Calculations on the (100) surface plane of monoclinic intermetallic Ag9Cu (C2/m, #12) (9.9 Å thick) with r2SCAN yield a density of states N(E) averaged over approximately E_F ± 0.2 eV of 0.242 states/eV per atom.